Calculated properties

With optB88-vdW//rev-vdW-DF2, we obtain for Rh(CH2CHCH2)2* + H* → Rh(CH2CHCH2)* + CH3CHCH2* on Rh(100) (remark: this method puts whole depositions too far uphill) an energy of reaction with all species adsorbed separately of 0.20 eV.
With rev-vdW-DF2, we obtain for the decomposition of CH3NC* into CH2NC* and H* over Si/Ti-terminated TiSi2(131) in the C54 phase (lattice constants ordered a < b < c) (remark: not checked against measurements) an energy of reaction with all species adsorbed separately of 0.50 eV.
With PBE0-D3(BJ) on r2SCAN+rVV10 geometries, we obtain for the reaction Hf-N + HCl → Hf-Cl + H-N of one molecule with one Hf-N bond in amorphous Hf2Si2O5N2 network (at one 2.17 Å bond picked as typical, with the attacked Hf bonded to 3 N and 5 O, and the leaving N to 1 Si and 3 Hf at angles of 90°, 109° and 125° to the bond) (remark: the same calculation in r2SCAN+rVV10 missed its lab check on reaction energies; a learned potential made the glass; other bonds change too; the search is unsure in glasses with a metal; the molecule falls apart with no barrier; the attacked bond doesn't fully break) a product-state energy with the free molecule plus empty glass as the zero of energy (negative = more stable) of 1.40 eV.
Calculations on IrF6* + B* → IrF5* + BF* on Ir(100) with r2SCAN+rVV10//rev-vdW-DF2 (remark: this method puts whole depositions too far uphill) yield an energy of reaction with all species adsorbed separately of -2.72 eV.
Calculations on the etch step *RuF + *F → RuF2(g) (the Ru is an adatom, and takes F from the terrace) on RuAl(110) with a terrace F coverage of 4.0 nm⁻² (1.00 nm² surface cell) with r2SCAN+rVV10 (remark: not checked against measurements; its electronic state is in doubt; r2SCAN+rVV10's magnetism here may be an artefact) yield a ΔEr for forming the adsorbed products, before they desorb of 1.03 eV.
Calculations on the reaction Al(dmap)Cl2* → Al(dmap)Cl* + Cl* on Al/Cu-terminated θ-CuAl2(101) (dmap: 1-dimethylamino-2-propoxide) with RPBE//rev-vdW-DF2 (remark: this method puts whole depositions too far uphill) yield an energy of reaction with all species adsorbed separately of -0.17 eV.
With rev-vdW-DF2, we obtain for dissociation of adsorbed CH3NH into CH3N* and H* on Al-terminated ZrAl3(110) (D0₂₃ structure) (remark: not checked against measurements) an energy of reaction with all species adsorbed separately of 0.22 eV.
With r2SCAN+rVV10, we obtain for the etch step (*Cl)(*PCl)InCl2 → the surface without it + InCl3(g) (InCl3 leaving; once the site has reacted with 3 Cl2) on bare InP(110) (1.47 nm² cell) (remark: not checked against measurements) a ΔE to the separated products of 1.67 eV and a ΔE_des of the gaseous product of 1.67 eV.
Calculations on the reaction SiHBr2* → SiHBr* + Br* on W(110) with r2SCAN+rVV10//rev-vdW-DF2 (remark: not checked against measurements) yield an energy of reaction with all species adsorbed separately of -1.30 eV.
With rev-vdW-DF2, we obtain for bond scission in Ta(CH3)3(NH2)Cl2* to give Ta(CH3)3Cl2* and NH2* on the N-terminated ε-TaN(10-11) slab (remark: this method puts whole depositions too far uphill; a bond is so stretched that an adsorbate may be little more than its pieces; a pose with a barely broken bond is lower) an energy of reaction with all species adsorbed separately of -1.76 eV.
Calculations on the reaction CHCHCCHC* → CHCHCCH* + C* on Mo/Si-terminated tetragonal MoSi2(110) with optB88-vdW//rev-vdW-DF2 (remark: not checked against measurements) yield an energy of reaction with all species adsorbed separately of -0.08 eV.
With optB88-vdW//rev-vdW-DF2, we obtain for the reaction Ni(CH2CHCH2)(Cp)* → Ni(CH2CHCH2)* + (Cp)* on Ni/Si-terminated NiSi(010) (axes b < a < c) (remark: this method puts whole depositions too far uphill) an energy of reaction with all species adsorbed separately of -1.74 eV.
Calculations on the reaction AlCpCl2* → AlCl2* + (Cp)* on Al-terminated Ni2Al3(10-11) with RPBE//rev-vdW-DF2 (remark: this method puts whole depositions too far uphill) yield an energy of reaction with all species adsorbed separately of -0.16 eV.
With HSE06-D3(BJ)//r2SCAN+rVV10, we obtain for the etch step (*Si)(*SiH)2Si• + F2(g) → (*Si)(*SiH)2SiF + F(g) (the dangling bond taking F from F2) on Si(110), with one H on each top Si atom (1.25 nm² cell) (remark: not checked against measurements; other bonds change too) an energy of reaction for infinitely separated reactants and products of -4.15 eV, an energy change on forming the adsorbed products from the separated reactants of -7.62 eV and a desorption energy E_des of the volatile product of 3.47 eV.
With PBE0-D3(BJ) on r2SCAN+rVV10 geometries, we obtain for the reaction Sr-O + HF → Sr-F + H-O of one molecule with one Sr-O bond in amorphous SrTiO3 (at one 2.55 Å bond picked for a low transition state, with the attacked Sr bonded to 6 O, and the leaving O to 1 Ti and 3 Sr at angles of 93°, 100° and 143° to the bond) (remark: the same calculation in r2SCAN+rVV10 missed its lab check on reaction energies; a learned potential made the glass; other bonds change too; the search is unsure in glasses with a metal; the molecule falls apart with no barrier; the attacked bond doesn't fully break) a product-state energy with the free molecule plus empty glass as the zero of energy (negative = more stable) of -1.57 eV.
Calculations on the reaction Si3H8* → SiH3SiHSiH3* + H* on Ni-terminated δ-Ni2Si(100) (axes b < a < c) precovered with 2.9 PF3 per nm² (1.05 nm² cell) with rev-vdW-DF2 (remark: not checked against measurements; the layer rearranges into a higher form than its reference, and a lower one may exist; an adsorbate has partly split; it may split as it lands) yield an energy of reaction with all species adsorbed separately of -0.39 eV.